Calculated properties

compound, case, theory, remark, isotropic part of the ²⁹Si hyperfine tensor [MHz], ²⁹Si anisotropic hyperfine parameter b (with A∥ = a + 2b) [MHz]
silicon-I, "point defect Cᵢ, charge -1, spin 1/2, about Cs symmetry, nucleus: Si with 1 C at 1.81 Å and 3 Si at 2.32 to 2.44 Å, 2.71 Å from the atom with the most spin", DD-PBE0 on HSE06 geometries, the isotropic part lacks core polarization, -42.9, -0.63